Calculated properties

| crystal | space group | case | theory | remark | result |
|---|---|---|---|---|---|
| SnF4 | C2/c | - | B3LYP | - | calculated electronic band gap 5.07 eV |
| CsMg<sub>4</sub>PAs<sub>2</sub> | P4/mmm, no. 123 | - | GGA-PBEsol | - | elastic tensor component C<sub>13</sub> 10.92 GPa; elastic tensor component C<sub>33</sub> 41.39 GPa; elastic tensor component C<sub>44</sub> 12.45 GPa; Hill-averaged Poisson ratio 0.216; polycrystalline longitudinal sound velocity 4.152 km/s; transverse sound velocity v<sub>t</sub> of the polycrystalline aggregate 2.498 km/s |
| Sb<sub>2</sub>S<sub>2</sub>Se | R-3m, no. 166 | - | PET-OMat-S+D3(BJ) (machine-learned potential) | - | V/N 24.8 Å3/atom |
| copper strontium tin selenide Cu<sub>2</sub>SrSnSe<sub>4</sub> | I-42m, no. 121 | - | PET-MAD-S 1.6 (machine-learned potential) | - | VRH shear modulus G 5.75 GPa; Hill-averaged Young's modulus 16.32 GPa; elastic tensor component C<sub>11</sub> 71.43 GPa; elastic tensor component C<sub>12</sub> 63.97 GPa; elastic tensor component C<sub>13</sub> 41.58 GPa; elastic tensor component C<sub>33</sub> 28.55 GPa |
| Ta4Ir5Sb5 | I-4 | - | MACE-MPA-0+D3(BJ) (machine-learned potential) | without LO-TO splitting | top zone-centre optical mode 185 1/cm |
| CeZnIn intermetallic | P6<sub>3</sub>/mmc, no. 194 | (11-20) in-plane biaxial strain of +2.25% | r²SCAN | doubtful: it relaxed to a cell whose proportions differ from the given one's by over 8% | net magnetic moment μ 0.40 Bohr magnetons per atom |
| TaSi<sub>2</sub>C<sub>3</sub> | P3m1, no. 156 | at p = 6 GPa | r²SCAN | - | DOS within ~0.4 eV of E<sub>F</sub> 0.177 states/eV per atom |
| ScAuAg intermetallic | I4mm, no. 107 | - | HSE | - | bulk modulus 109 GPa |
| lanthanum ruthenium boride LaRu<sub>3</sub>B<sub>2</sub> | P6/mmm, no. 191 | - | HSE | - | DOS within ~0.2 eV of E<sub>F</sub> 0.521 states/eV per atom |
| strontium titanium hafnium oxide SrTi<sub>2</sub>HfO<sub>6</sub> | P-6m2, no. 187 | - | r²SCAN | - | V/N 13.5 Å3/atom |
| tantalum cobalt nickel silicide Ta<sub>3</sub>CoNi<sub>2</sub>Si<sub>3</sub> | P3m1, no. 156 | - | LAK | doubtful: it includes the strain energy of another functional's geometry | ΔH<sub>f</sub> -0.08 eV atom⁻¹ |
| C<sub>4</sub>Cl<sub>3</sub>CoO<sub>4</sub>Pb | R3, no. 146 | - | LDA+U | - | bulk modulus 16 GPa |
| Zn4O3S | I-42m | -0.8% uniaxial strain along [110] | r²SCAN | - | hole eff. mass (directional harmonic avg.) 0.542 m0; E(ε) − E(0) 0.284 meV atom⁻¹; uniaxial normal stress (compression negative) -0.840 GPa |
| Bi<sub>2</sub>TeO<sub>6</sub> | Aea2, no. 41 | - | r²SCAN | - | median optical transition energy E<sub>med</sub> 7.386 eV |
| MnFe<sub>3</sub> intermetallic | P-6m2, no. 187 | - | GGA-PBEsol | - | V/N 9.9 Å3/atom |
| ZrNi<sub>2</sub>Zn<sub>3</sub> intermetallic | P6/mmm, no. 191 | - | LDA | - | V/N 13.2 Å3/atom |
| CaCdC<sub>2</sub>O<sub>6</sub> | R-3, no. 148 | - | rVV10 | - | electron effective mass 0.78 m0 |
| Au3BiO6 | Cmmm | - | BEEF-vdW | - | DOS within ~0.2 eV of E<sub>F</sub> 0.580 states/eV per atom |
| InAlTe2 | R-3m | - | HSE | doubtful: it includes the strain energy of another functional's geometry | ΔH<sub>f</sub> -0.36 eV atom⁻¹ |
| CaS<sub>2</sub>C<sub>2</sub>O<sub>6</sub>F<sub>6</sub> | R-3, no. 148 | (0001) in-plane biaxial strain of +1.2% | evGW@r2SCAN | - | calculated electronic band gap 11.24 eV |
| Ag<sub>2</sub>CdSnSSe<sub>3</sub> | Amm2, no. 38 | - | r²SCAN | - | V/N 27.3 Å3/atom |
| Mo<sub>7</sub>Ru intermetallic | Im-3m, no. 229 | - | MACE-MPA-0 (machine-learned potential) | - | polycrystalline longitudinal sound velocity 6.266 km/s; transverse sound velocity v<sub>t</sub> of the polycrystalline aggregate 2.891 km/s; Θ<sub>D</sub> (elastic) 389.3 K |
| Ru<sub>7</sub>Pt intermetallic | P4/mmm, no. 123 | - | GGA-PBEsol | doubtful | refractive index at 589 nm 3.547; imaginary refractive index (589 nm) 6.061; imaginary refractive index (193 nm) 2.317 |
| barium calcium telluride Ba<sub>2</sub>CaTe<sub>3</sub> | P-3m1, no. 164 | - | r²SCAN | - | density 4.828 g cm⁻³; mean nearest-neighbour distance 3.386 Å; a 4.830 Å; cell length c 11.88 Å; average distance from the Te site to its 6 nearest neighbors 3.423 Å |
| sodium aluminum gallium oxide Na<sub>4</sub>AlGa<sub>3</sub>O<sub>8</sub> | P1, no. 1 | - | GGA-PBEsol | doubtful | hole eff. mass (directional harmonic avg.) 4.039 m0 |
| lanthanum zirconate pyrochlore | - | (001) in-plane biaxial strain of -1% | r²SCAN | doubtful | hole eff. mass (directional harmonic avg.) 0.833 m0 |
| RbLiH2Br2Cl2 | C2 | - | r²SCAN | - | calculated electronic band gap 5.21 eV |
| Rh<sub>7</sub>Al intermetallic | Fm-3m, no. 225 | (001) in-plane biaxial strain of -0.75% | GGA-PBEsol | - | DOS within ~0.2 eV of E<sub>F</sub> 0.948 states/eV per atom; E(ε) − E(0) 2.164 meV atom⁻¹; avg. in-plane stress (+ = tension) -3.284 GPa |
| SrMg<sub>2</sub>Au<sub>2</sub>Pb<sub>2</sub> intermetallic | R-3m, no. 166 | - | r²SCAN | - | V/N 24.8 Å3/atom |
| cadmium zinc oxide CdZn<sub>5</sub>O<sub>6</sub> | P3m1, no. 156 | - | BLYP | - | ΔH<sub>f</sub> -1.51 eV atom⁻¹ |
| HfTi7O16 | P1 | +2% uniaxial strain along [001] | evGW0@r2SCAN | - | calculated electronic band gap 4.24 eV |
| cubic Laves phase CaPt<sub>2</sub> | - | - | MACE-MPA-0 (machine-learned potential) | without LO-TO splitting | top zone-centre optical mode 202 1/cm |